Task: estimate the the study of adsorption in HSE06+D4 (starting from r2SCAN+rVV10's structures) result for the (100) surface of HfPtSn [F-43m] (slab: large).
Answer: adsorption energy E_ads of CO calculated using HSE06 with the D4 dispersion correction -1.84 eV

Q: What does the study of adsorption in HSE06+D4 (starting from r2SCAN+rVV10's structures) give for a Ca2 Ge1 I2 Sr1(001) slab [C2/m] (slab: large)?
A: The adsorption energy E_ads of CO calculated using HSE06 with the D4 dispersion correction is -0.81 eV.